First-principles data

We ran HSE06 on a complex of an yttrium-for-hafnium substitution and a niobium-for-hafnium substitution in monoclinic hafnia (charge +1, spin 1/2, about C1 symmetry, nucleus: O with 3 Hf at 2.06 to 2.17 Å, 2.62 Å from the atom with the most spin) and found that its Fermi contact hyperfine coupling a_iso of ¹⁷O is -15.4 MHz, its anisotropic ¹⁷O hyperfine coupling constant b (A∥ = a + 2b) is -15.2 MHz, its e²qQ/h for ¹⁷O is -1.33 MHz, its asymmetry of the EFG tensor is 0.81, its ∫(ρ↑ − ρ↓) dV over the atom's Voronoi cell is 0.089 electrons and its integrated s spin density inside the atomic PAW sphere is 0.003 electrons.
When the band of the C-C stretch of CH3 bonded to C (mixed with the N-C stretch of CH2 bonded to C and N; the lower in wavenumber of 2 such; one mode per cell) at the reacting site after the step O-H* + Hf(NEtMe)4 → O-Hf(NEtMe)3* + HNEtMe on SiO2(101) (α-cristobalite, 4.9 single silanols/nm²) (simulation cell of 1.6 nm²) is calculated with r2SCAN+rVV10 (remark: the product may have lower forms), the bond length averaged over the stretching bonds is 1.524 angstrom, the bond-parallel Cartesian force constant k_∥ between the two bonded atoms is 17.6 eV/Å² and the proportion of the band due to the named motion is 28 %.
We ran r2SCAN+rVV10 on GaN(10-10) with one fluorine (F) on each top Ga and one H on each top N, in which 3.0 N per nm² are replaced by 3 F each (cell area 0.99 nm²) (remark: a rebuilt layer, which a real surface needn't reach) and found that its ΔV_vac relative to the unmodified surface, referenced to the bulk-like potential in the slab interior is 0.40 eV.
When migration of the vanadium interstitial in ruthenium monosilicide (No. 221) is calculated with optB86b-vdW on r2SCAN geometries (remark: not checked against measurements; a lower path may be missing), the activation energy for migration in three dimensions is 0.24 eV, the solution energy at the highest saddle point, relative to bulk V is 6.58 eV and the migration barrier for purely interstitial diffusion, without occupying a host lattice site is 0.16 eV.
When the etch step (*Si)2(*SiH)Si(NH2) + HF(g) + HF(g) → (*Si)2SiF(NH2) + *SiH2 + HF(g) (HF breaking the Si-Si dimer bond, with a second HF as the proton's relay) on Si(100)-(2×1) surface with one NH2 and one H per dimer (all NH2 on the same side of the dimer row) (in-plane cell area of 1.18 nm²) is calculated with r2SCAN+rVV10 (remark: this method missed its lab check on barriers; a higher saddle may lie on the way; the relay never takes the proton), the activation energy E_a with respect to the adsorbed reactant state is 1.90 eV, the transition-state energy relative to the separated reactants is 0.20 eV and the backward barrier from a reaction intermediate is 2.19 eV.
When ordered Y-for-Cu substitution (1 per 16 Cu sites) in copper (No. 225) (neutral Cu15Y cell of space group Im-3m, uniaxial tension along [110], other stress components relaxed) is calculated with r2SCAN, the strain energy at 6.2% tensile strain is 9.5 meV per atom, the strain energy at 6.9% tensile strain is 10.8 meV per atom and the strain energy at 7.5% tensile strain is 12.1 meV per atom.
When the aqueous TiF3-OTi(OH)3 + OH⁻ reaction (Ti–O cleavage, TiO2 cluster model) (with 3 extra water molecules treated explicitly, 1 mol L⁻¹ etchant, via hydrolysis) is calculated with ωB97M-V/C-PCM//B3LYP-D4 (remark: this method missed its lab check; includes the metal's uptake of water; the metal may hold too few waters; forms with a further bridge, which can be much lower, were left out), the reactant-complex free energy at 25 °C, referenced to the free reactants is -113.9 kJ mol⁻¹ and the ΔG_PC relative to isolated reactants (T = 25 °C) is -91.8 kJ mol⁻¹.
When Ca on Ga's site next to Zn on Ga's site in beta-Ga2O3 (C2/m) (charge -1, spin 1/2, on the Ga site with 4 O at a mean 1.84 Å and the Ga site with 6 O at a mean 2.00 Å, about C1 symmetry, nucleus: Zn with 4 O at 1.88 to 1.97 Å, part of the defect, 1.97 Å from the atom with the most spin) is calculated with PBEsol on HSE06 geometries, the C_Q(⁶⁷Zn) is 24.4 MHz and the ∫(ρ↑ − ρ↓) dV over the atom's Voronoi cell is 0.025 electrons.
When the cyclo[CH(SiCl2)CHCHCHCH](ad) → C5H5(ad) + SiCl2(ad) reaction on the Si termination of HfSi(210) (unit cell with b < c < a) is calculated with optB88-vdW//rev-vdW-DF2 (remark: the same calculation in rev-vdW-DF2 missed its lab check), the activation energy from the adsorbed reactant is 0.47 eV.
We ran HSE06 ΔSCF on a Ga atom (bonded to 3 O at 1.84 to 1.97 Å; 1.5 Å from the defect's centre; 3.8 Å into the amorphous InGaZn4O7 from the interface) at an O vacancy (charge 0; 2.7 Å into the amorphous InGaZn4O7 from the interface) in a stack of amorphous HfO2 on amorphous InGaZn4O7 (remark: atoms' shifts narrowly missed their lab check; one small model of the interface) and found that its Ga 2p XPS peak shift toward higher binding energy from the average position inside the amorphous InGaZn4O7 before the defect is introduced is -0.44 eV.
We ran r2SCAN on an O atom (of a hydroxyl; neighbours Ga at 1.85 Å (which has 4 O), Zn at 2.11 Å (5 O); H at 0.980 Å; 0.98 Å from the defect) at interstitial H (charge -1; as a hydroxyl; nearest metals Ga at 2.3 Å, Zn at 2.5 Å, Zn at 2.8 Å, Ga at 2.9 Å and In at 2.9 Å) in amorphous In-Ga-Zn oxide (In:Ga:Zn = 2:3:1) (remark: such values missed their lab check; a learned potential made the glass; it may ionize in a larger cell; metals trap two of the electrons, and in HSE06 such forms are almost never as stable as charge +1; the sign means little, as η is near 1) and found that its ¹⁷O C_Q is -5.99 MHz and its asymmetry η_Q of the quadrupole coupling tensor is 0.96.
We ran r2SCAN ΔSCF on r2SCAN+rVV10 geometries on a Cl atom (bonded to Si and Co of the surface; one of 2 alike) of intact adsorbed SnCl4 on bare CoSi2(111), ending in a Si-Co-Si trilayer (coverage 0.91 per nm²) (remark: its lab check passed, but had no case like this; partly dissociated, with a bond stretched by over 18%; at best metastable, as a reacted form is lower) and found that its Cl 2p3/2 BE (vs. E_F, one-point calibration to experiment) is 198.84 eV.